DFT results

the dication [Co(C2H4N4)(H2O)5]²⁺ in water (octahedral, quartet, ligand bound by 1 ring N, protonated at ring N; ligand, in any protonation state: 3-amino-1,2,4-triazole) was studied in B3LYP-D4/C-PCM with no outer waters, where its O-H bond distance (most positive H) equals 0.971 Å, its ZPVE equals 528.4 kJ mol⁻¹ and its coordination number of Co equals 6. aqueous [SnF2(OH)2]²⁻ (seesaw, singlet) was studied in B3LYP-D4/C-PCM with no outer waters, where its O-H bond distance (most positive H) equals 0.970 Å, its ZPVE equals 68.8 kJ mol⁻¹ and its coordination number of Sn equals 4.